Computed values

Ir4Mg2CdSi (Fmm2) was studied in r2SCAN-L (remark: doubtful: it includes the strain energy of another functional's geometry), where its energy relative to the composition-weighted average of Ir₄Cd₃Si and Ir₄Mg₃Si in their I4/mmm forms equals -22.54 meV/atom.